CuVI3 [P6_3/m]
functional: r2SCAN
total magnetic moment per atom: 0.00 μB per atom